Computed values

Formula & Symmetry & Case & Theory & Remark & Result \\
\hline
the aqueous cleavage of the Si-O bond of Si(OH)F2-OSiH3 (a cluster model of SiO2) by HF2⁻ & - & 3 further explicit waters, etchant at 1 mol/L, associative path & ωB97M-V/C-PCM//B3LYP-D4 & this method missed its lab check & ΔG(isolated reactants → Si–O cleavage TS4) at 25 °C 4.4 kJ/mol; G(product complex) − G(separated reactants) at 25 °C -17.4 kJ/mol \\
In(acac)3 adsorbed on bare wurtzite ZnO(10-10) & - & 0.54 intact molecules per nm² & rev-vdW-DF2//r2SCAN+rVV10 & not checked against measurements; partly dissociated, with a bond stretched by over 18% & E$_{ad}$ (negative values indicate attraction to the surface) -3.39 eV \\
CH3C(CH2)CH3 adsorbed on Rh(111) & - & - & rev-vdW-DF2 & - & ΔZPE of adsorption -0.04 eV; adsorbate net charge from Bader charge analysis -0.09 e; adsorption-induced work function shift Δφ for a surface area of 1.01 nm² per adsorbate -0.85 eV; highest harmonic vibrational frequency of the adsorbate 2971 cm-1 \\
wurtzite BeO & P63mc & As on O's site, charge -1, no free-carrier scattering, 1e20 defects/cm³, averaged over directions & PBEsol (partly with r2SCAN force constants) + T-matrix and Boltzmann transport & the same calculation in r2SCAN missed its lab check on dopants that give free carriers; the change in the bonds probably reaches beyond the atoms calculated & LTC at 300 K with the defect modelled solely by its mass difference ΔM 188 W/(m·K) \\
the gas-phase dissociative electron attachment e⁻ + InMe(NCO) → InMe⁻ + NCO & - & - & ωB97M-V//ωB97X-D3(BJ) & not checked against measurements & thermochemical onset at 0 K 2.47 eV \\
polar orthorhombic (Pca21) HfO2 with Gd on 6.25% of the cation sites, Ce on 3.12% of the cation sites and compensating vacancies on 1.56% of the O sites & - & stress-free, one quasi-random Hf29Gd2CeO63 cell, uniform polarization reversal with oxygen crossing the cation planes, through Pbcm & LDA & the same calculation in r2SCAN+rVV10 missed its lab check; real films switch at far lower fields & forward-switching intrinsic E$_c$, from the steepest gradient of the energy–polarization path 17.1 MV/cm; backward intrinsic coercive field (maximum-slope estimate from the switching path) 20.3 MV/cm \\
the reaction CH3OH* + F* → CH3O* + HF* on Mo(110) & - & - & harmonic transition-state theory on rev-vdW-DF2 & this method missed its lab check on barriers; a lower minimum lies just before the saddle & log10 of the forward rate constant in site⁻¹ s⁻¹ at 200 °C and unit coverages 8.9; log10 of the forward rate constant in site⁻¹ s⁻¹ at 300 °C and unit coverages 9.7; log10 of the forward rate constant in site⁻¹ s⁻¹ at 400 °C and unit coverages 10.2 \\
an isolated pair of neutral Mg and Pd atoms & - & lowest electronic state found, classical scattering by the repulsive part of the potential, by centre-of-mass energy & scalar-relativistic LDA & not checked against measurements & cross section for momentum transfer at an energy of 100 eV 3.52 Å²; cross section for momentum transfer at an energy of 300 eV 2.12 Å²; cross section for momentum transfer at an energy of 1000 eV 1.05 Å²; cross section for momentum transfer at an energy of 3000 eV 0.501 Å² \\
aqueous cleavage of the Si-O bond of Si(CH3)3-OSi(OH)3 (a cluster model of a silylated oxide or low-k film) by water (helped by H3PO4) & - & adduct-free direct pathway, 1 M etchant, 3 added explicit waters & ωB97M-V/SMD//B3LYP-D4 & this method missed its lab check; the change with temperature is unreliable & largest free energy barrier at 80 °C measured from the reactants or any preceding minimum 106.1 kJ/mol; common logarithm of the transition-state theory (TST) rate per bond per second in 1 molar etchant at 80 °C -2.8; largest free energy barrier at 160 °C measured from the reactants or any preceding minimum 123.5 kJ/mol; common logarithm of the transition-state theory (TST) rate per bond per second in 1 molar etchant at 160 °C -1.9 \\
amorphous oxide with a metal composition of In:Ga:Zn = 3:1:2 & - & O atom (bonded to 3 In at 2.05 to 2.20 Å), quenched, defect-free, sample ID 3 & HSE06 on r2SCAN geometries & such values missed their lab check; a learned potential made the glass & nuclear quadrupole coupling constant C_Q of ¹⁷O 3.30 MHz \\
aqueous cleavage of the Si-C bond of Si(OH)3-C≡CH (a cluster model of a low-k film, as made or after a plasma) by OH⁻ & - & 3 added explicit waters, c(etchant) = 1 mol/L, along the associative path & ωB97M-V/SMD//B3LYP-D4 & this method missed its lab check & largest free energy barrier at 25 °C measured from the reactants or any preceding minimum 55.1 kJ/mol; common logarithm of the transition-state theory (TST) rate per bond per second in 1 molar etchant at 25 °C 3.1; log_10 of the per-bond second-order Eyring rate constant (M⁻¹ s⁻¹) at 25 °C in the dilute limit 6.8 \\
*CH$_3$F → *CH$_3$ + *F on the Co/Si-terminated CoSi(100) facet & - & - & r2SCAN+rVV10//rev-vdW-DF2 & the same calculation in rev-vdW-DF2 missed its lab check; the slab's lower magnetic state isn't used & E$_a$ from the adsorbed reactant 0.93 eV; apparent activation barrier, referenced to the gas-phase reactant 0.44 eV \\